With r²SCAN, we obtain for Sc$_{2}$LuAlO$_{6}$ (space group P$\bar{6}$m2) (at 6 gigapascals) a mean electron effective mass of 0.58 electron masses.
Calculations on InScN$_{2}$ (space group P3m1) (constrained to the InGaN$_{2}$ lattice) with PW91 yield a mean electron effective mass of 0.24 electron masses.
With r²SCAN, we obtain for SnSiO4 (space group P21) (+1.2% uniaxial strain along [100]) a mean electron effective mass of 0.54 electron masses.
With PBE, we obtain for GaAl$_{3}$B$_{2}$P$_{6}$ (space group Cm) (-4.5% biaxial strain parallel to (100), zero out-of-plane strain) a mean electron effective mass of 0.32 electron masses.
Calculations on tetragonal hafnium(IV) oxide with LDA+U yield a mean electron effective mass of 0.86 electron masses.
With GLLB-SC, we obtain for Na$_{2}$Bi$_{2}$S$_{3}$Te (space group Cm) a mean electron effective mass of 0.28 electron masses.
Calculations on CsPb$_{2}$I$_{5}$ (space group I4/mcm) with PBE (remark: doubtful) yield a mean electron effective mass of 0.36 electron masses.
With PBE, we obtain for TaNbO5 (space group Cm) (-2.25% biaxial strain in the (001) plane) a mean electron effective mass of 0.83 electron masses.
Calculations on Sn$_{5}$MgO$_{6}$ (space group P4mm) (+0.8% (001) biaxial strain) with r²SCAN+D3(BJ) yield a mean electron effective mass of 0.37 electron masses.
With PBE, we obtain for SnSi$_{3}$S$_{8}$ (space group C2) (+5.4% [010]/[001] shear strain) a mean electron effective mass of 0.62 electron masses.
With PBE, we obtain for In2Al2P3As (space group R3m) (-3.6% biaxial strain in the (0001) plane, other dimensions held) a mean electron effective mass of 0.29 electron masses.
With LDA, we obtain for Ge$_{2}$TiZrO$_{6}$ (space group P4/mmm) a mean electron effective mass of 0.29 electron masses.